Formula	Symmetry	Case	Method	V/N [Å3/atom]
NaLaZr2O6	Fm-3m	-	DFT (LDA)	13
Sc₃InN₄	Cmmm, No. 65	-1% uniaxial strain along [001]	SevenNet-0 (machine-learned potential)	12